According to r²SCAN, Y8NiSn2 (C2/m) has a L* of 74, a CIE a* of 2, a CIELAB b* of 2 and a chroma (C*_ab) of 2.

According to r²SCAN, Zr2VPd (P4/mmm) has a L* of 80, a CIE a* of -3, a CIELAB b* of 8 and a chroma (C*_ab) of 8.

According to r²SCAN, Ru5AuAl6 (Immm) has a L* of 68, a CIE a* of -1, a CIELAB b* of -4 and a chroma (C*_ab) of 5.

At the r²SCAN level, ordered CaPd2Sn1.5Ge0.5 (P-4m2) shows a L* of 86, a CIE a* of -2, a CIELAB b* of 20 and a chroma (C*_ab) of 20.

At the r²SCAN level, CaY2Au4In (R-3m) shows a L* of 82, a CIE a* of -1, a CIELAB b* of 7 and a chroma (C*_ab) of 7.

According to r2SCAN+rVV10, SrPdSb2 (Cmcm) has a L* of 74, a CIE a* of 2, a CIELAB b* of 11 and a chroma (C*_ab) of 11.

According to r²SCAN, ScVSi (P4/nmm) has a L* of 77, a CIE a* of 2, a CIELAB b* of -2 and a chroma (C*_ab) of 3.

At the r²SCAN level, Ca2TaIr4Ge3 (P-4m2) shows a L* of 74, a CIE a* of 7, a CIELAB b* of 4 and a chroma (C*_ab) of 8.

According to r²SCAN, Zr2PtBe2 (P4/mbm) has a L* of 78, a CIE a* of -2, a CIELAB b* of 6 and a chroma (C*_ab) of 7.

At the r²SCAN level, VCo2Ir (P4/mmm) shows a L* of 86, a CIE a* of -1, a CIELAB b* of 1 and a chroma (C*_ab) of 1.

At the r²SCAN level, Ca2Zn3 (Immm) shows a L* of 86, a CIE a* of 0.00, a CIELAB b* of 9 and a chroma (C*_ab) of 9.

At the r²SCAN level, MgHfZnGa (Pmmm) shows a L* of 77, a CIE a* of 0.00, a CIELAB b* of 0.00 and a chroma (C*_ab) of 0.00.

At the r2SCAN+rVV10 level, AsSe (Pmma) shows a L* of 67, a CIE a* of 2, a CIELAB b* of 3 and a chroma (C*_ab) of 3.

At the r²SCAN level, SrPtP (P213) shows a L* of 69, a CIE a* of -3, a CIELAB b* of -5 and a chroma (C*_ab) of 6.

According to r2SCAN+rVV10, SnAs2Po4 (R-3m) has a L* of 95, a CIE a* of 0.00, a CIELAB b* of 0.00 and a chroma (C*_ab) of 0.00.

According to r²SCAN, Y12Pd6Bi (Im-3) has a L* of 76, a CIE a* of 1, a CIELAB b* of 0.00 and a chroma (C*_ab) of 1.